Calculated properties

With optB88-vdW, we obtain for W substituting for Mo (next to 6 Se) in Mo3VSe6Te2 (Cm) (1 in 6) a density of states within about 0.4 eV of the Fermi level of 0.503 states/eV per atom.
Calculations on PdAl3 (Pnma) with r2SCAN+SOC yield a density of states within about 0.4 eV of the Fermi level of 0.246 states/eV per atom.
Calculations on Mo replacing Ti in α-TiCr2 (1 in 8) with PBEsol+SOC yield a density of states within about 0.4 eV of the Fermi level of 0.681 states/eV per atom.
Calculations on Fe substituting for Mo (next to 6 Te) in NbMo3Se4Te4 (P3m1) (8.33% Fe) with rVV10 yield a density of states within about 0.4 eV of the Fermi level of 0.354 states/eV per atom, a spin polarisation near the Fermi level of 15.19 % and a largest spin moment on one atom of 1.767 μB.
Calculations on LuSc5Se4S4 (P-1) with r2SCAN meta-GGA yield a density of states within about 0.4 eV of the Fermi level of 0.308 states/eV per atom and an energy of mixing from Sc3Se2S2 and Lu3Se2S2 in the C2/m structure of -0.649 meV/atom.
With HSE06 hybrid DFT, we obtain for a neutral Li-on-Pt antisite in Li2PtAl (F-43m) (64-atom cell) a density of states within about 0.4 eV of the Fermi level of 0.303 states/eV per atom.
Calculations on TaMoSe4 (Pmma) with HISS yield a density of states within about 0.4 eV of the Fermi level of 0.356 states/eV per atom.
Calculations on Ti8CoNi3 (C2/m) with r2SCAN meta-GGA (remark: doubtful: a missing or small moment may come from starting with too little spin, or none) yield a density of states within about 0.4 eV of the Fermi level of 0.838 states/eV per atom and an energy of mixing from Ti2Co and Ti2Ni in the I4/mmm structure of 16.32 meV/atom.
Calculations on the neutral N vacancy (next to 3 Hf and 3 Zr) in Hf3ZrC3N (Cm) (48-atom cell) with BLYP yield a density of states within about 0.4 eV of the Fermi level of 0.167 states/eV per atom.
Calculations on Mg2ScCu (P4mm) with EV93 yield a density of states within about 0.4 eV of the Fermi level of 0.621 states/eV per atom.
Calculations on P replacing Se in La2AsSe (P4/mmm) (1 in 8) with HSE06 hybrid DFT yield a density of states within about 0.4 eV of the Fermi level of 0.286 states/eV per atom.
With r2SCAN meta-GGA, we obtain for neutral interstitial B in Zr2Sn (I4/mcm) (24-atom cell) a density of states within about 0.4 eV of the Fermi level of 0.554 states/eV per atom.
With DFT (PBEsol), we obtain for the neutral Ta vacancy (next to 1 Au, 3 Ta and 12 V) in Ta3V8Au (P3m1) (36-atom cell) a density of states within about 0.4 eV of the Fermi level of 1.094 states/eV per atom.
With r2SCAN meta-GGA, we obtain for the neutral N vacancy in HfMoN (P3m1) (27-atom cell) a density of states within about 0.4 eV of the Fermi level of 0.395 states/eV per atom.
Calculations on Ag replacing Al in NbRu2Al (Fm-3m) (1 in 8) with SCAN yield a density of states within about 0.4 eV of the Fermi level of 0.363 states/eV per atom.
Calculations on Y3Sc3RhSi2 (P-62m) with HSE06 hybrid DFT yield a density of states within about 0.4 eV of the Fermi level of 0.805 states/eV per atom.
Calculations on Pt replacing Pd in PdAu4Al (Amm2) (1 in 6) with r2SCAN-L yield a density of states within about 0.4 eV of the Fermi level of 0.330 states/eV per atom.
Calculations on the neutral Ga vacancy in V3GaC2 (P63/mmc) (48-atom cell) with DFT-LDA yield a density of states within about 0.4 eV of the Fermi level of 0.580 states/eV per atom.
With vdW-DF, we obtain for VIrO5 (C2/c) a density of states within about 0.4 eV of the Fermi level of 0.455 states/eV per atom.
With HSE06 hybrid DFT, we obtain for V3W6Cr2 (C2/m) a density of states within about 0.4 eV of the Fermi level of 0.413 states/eV per atom.
Calculations on Fe replacing Ni in BaNiGa2 (Cmcm) (1 in 8) with r2SCAN+rVV10 yield a density of states within about 0.4 eV of the Fermi level of 0.557 states/eV per atom, a spin polarisation near the Fermi level of -2.94 % and a largest spin moment on one atom of 2.704 μB.
With HSE06 hybrid DFT, we obtain for the neutral Mg vacancy in MgRuCo2C (P4/mmm) (30-atom cell) a density of states within about 0.4 eV of the Fermi level of 0.195 states/eV per atom, a spin polarisation near the Fermi level of 27.68 %, a net spin moment of the cell of 19.91 μB and a largest spin moment on one atom of 1.844 μB.
Calculations on TaTiNb2Zn12 (I4/mmm) with DFT (PBEsol) yield a density of states within about 0.4 eV of the Fermi level of 0.439 states/eV per atom, a shear modulus (Hill average) of 74.76 GPa, a Young's modulus (Hill average) of 189.4 GPa, a highest zone-centre vibration of the computed cell of 270.1 cm⁻¹, an energy of mixing from TaNbZn6 and TiNbZn6 in the P4/mmm structure of -3.536 meV/atom and a Poisson's ratio (Hill average) of 0.267.
With DFT (PBEsol), we obtain for a neutral Mg vacancy in MgVCo2 (P4/mmm) (32-atom cell) a density of states within about 0.4 eV of the Fermi level of 0.911 states/eV per atom, a spin polarisation near the Fermi level of 11.71 %, a net spin moment of the cell of 5.43 μB and a largest spin moment on one atom of 0.464 μB.
With r2SCAN+SOC, we obtain for neutral antisite Ag on the Pt sublattice (site 3 of 5) in Pt12AgZn3 (P4/mmm) (32-atom cell) a density of states within about 0.4 eV of the Fermi level of 0.728 states/eV per atom.
With HSE06 hybrid DFT, we obtain for In replacing Ta (7-fold site) in Ta3B4 (Immm) (16.7% In) a density of states within about 0.4 eV of the Fermi level of 0.183 states/eV per atom.
With LAK, we obtain for Hg replacing In (next to 4 Hf, 4 In and 4 Mg) in MgHf2In3 (P4/mmm) (16.7% Hg) a density of states within about 0.4 eV of the Fermi level of 0.458 states/eV per atom.
With HSE12, we obtain for I replacing S in BaCu3S3 (R-3) (1 in 12) (remark: doubtful: the average over energy may be far from the value at the Fermi level itself, and can even change the other way) a density of states within about 0.4 eV of the Fermi level of 0.331 states/eV per atom.
With HISS, we obtain for Na substituting for Al (6-fold site) in Pt2Al3 (P-3m1) (1 in 18) a density of states within about 0.4 eV of the Fermi level of 0.167 states/eV per atom.
Calculations on primitive tetragonal YRh4B4 with N12 yield a density of states within about 0.4 eV of the Fermi level of 0.423 states/eV per atom.
Calculations on Ti6Ir7Al16 (Fm-3m) with MS-PBEl yield a density of states within about 0.4 eV of the Fermi level of 0.537 states/eV per atom.
Calculations on ScZrP2 (R-3m) with HSE06 hybrid DFT yield a density of states within about 0.4 eV of the Fermi level of 0.302 states/eV per atom.